Q: What does LAK on r2SCAN geometries give for a Ga atom (bonded to 4 O; 2.93 Å from the defect) at interstitial H (charge -1; as H on metal; nearest metals Zn at 1.7 Å, In at 1.9 Å, Ga at 2.9 Å, In at 3.1 Å and Ga at 3.5 Å) in a-InGaZnO4 (cooling rate 270 K/ps) (remark: such values missed their lab check; a learned potential made the glass; usually not the lowest form at this charge; includes a lasting rearrangement of the glass)?
A: The quadrupole coupling C_Q of ⁷¹Ga is 17.1 MHz.